Calculated properties

1. OH-terminated amorphous Al$_{2}$O$_{3}$ (7.2 OH nm⁻²), reaction [C2H5O]* + Hf(NMe2)4 → NMe2* + [C2H5O]Hf(NMe2)3 (Hf(NMe2)4 = tetrakis(dimethylamido)hafnium) at a full inhibitor layer of ethanol (bound by EtOH + OH* → C2H5O* + H2O; 5.4 per nm²), less one molecule per cell,, 1.11 nm² periodic slab, gas held at 10 Pa: transition-state theory on optB88-vdW//r2SCAN+rVV10 (remark: not checked against measurements; from a constrained structure, not a true saddle; one patch of a glass that a learned potential made; the slab has a lower form; with estimated vibrations) Arrhenius activation energy of the reaction from the adsorbed state at 250 °C 1.27 eV, log10 of the surface reaction rate constant relative to the adsorbed state, k in s⁻¹, T = 250 °C -2.3, log10(k_−1/s⁻¹) for the reverse step at 250 °C 3.5, lg of the reactive collision probability at the surface at 250 °C -11.1
2. CH$_{3}$C(O)CHC(CH$_{2}$)O_ad → CH$_{3}$CCHC(CH$_{2}$)O_ad + O_ad on the (010) facet of ScSi terminated by both Sc and Si (axis lengths c < a < b): r2SCAN+rVV10//rev-vdW-DF2 (remark: the same calculation in rev-vdW-DF2 missed its lab check; the program warned about an electronic state; the surface itself rearranges) transition-state energy relative to the adsorbed reactant 1.47 eV
3. Ir in Fm-3m, large monolayer island on the (111) surface, unreconstructed, Wulff shape at 0 K from the A step (close-packed, with a square microfacet), the B step (close-packed, with a triangular microfacet) and the open step along [11-2]: DFT-PBEsol (remark: the same calculation in r2SCAN+rVV10 missed its lab check) maximum-to-minimum width ratio of the island 1.15, relative contribution of A-type edges to the island's boundary length 41 %, relative contribution of B-type edges to the island circumference 59 %, open [11$\bar{2}$] step share of the island perimeter 0.0 %
4. a-InGaZnO (In:Ga:Zn = 5:1:3), Zn atom (bonded to 4 O; 3.13 Å from the defect) at interstitial H (charge +1; as a hydroxyl; nearest metals Ga at 2.4 Å, Zn at 2.5 Å, Zn at 2.6 Å, Zn at 3.1 Å and Ga at 3.2 Å): HSE06 on r2SCAN geometries (remark: such values missed their lab check; a learned potential made the glass; includes a lasting rearrangement of the glass) ⁶⁷Zn quadrupolar coupling constant C_Q 13.7 MHz
5. bond scission of adsorbed SiH$_{2}$N(CH$_{3}$)$_{2}$ that gives SiHN(CH$_{3}$)$_{2}$* and H* on molybdenum (321): rev-vdW-DF2 transition-state Si–H bond length for the bond being broken 2.10 Å, ν‡ (magnitude of the imaginary frequency, fixed slab) 559 cm^-1, net atomic Bader charges summed over the adsorbate in the transition state -0.66 e, zero-point energy correction to the forward activation energy -0.07 eV
6. the reaction cyclo[C(CHC)CH(O)CHCCCH]* → cyclo[C(CH)CH(O)CHCCCH]* + C* on Ru(10-11): rev-vdW-DF2 (remark: this method missed its lab check) transition-state energy relative to the adsorbed reactant 1.09 eV
7. CuAl2 in I4/mcm, Ag on Al's site: DFT-PBEsol (remark: not checked against measurements) ΔE$_{f}$ relative to the most stable Ag site (Cu-rich limit set by E$_{f}$ = 0 for a native defect) 0.00 eV, ΔE$_{f}$ relative to the most stable Ag site (Al-rich limit set by E$_{f}$ = 0 for a native defect) 0.60 eV, formation energy relative to the most stable Ag site, at the midpoint of the chemical potential range 0.00 eV
8. OH-covered monoclinic HfO$_{2}$($\bar{1}$11) (2.3 terminal OH nm⁻², 2.3 bridging OH nm⁻²), band of the Hf-O stretch of OH bonded to Hf (mixed with the torsion of OH bonded to Hf; one mode per cell) at the reacting site before the step OH* + EtSH → SEt* + H2O, 1.3 nm² surface cell: DFT-PBEsol (remark: not checked against measurements; rough, from few k-points) integrated IR absorption intensity per cell, summed over both in-plane polarisations 26 km/mol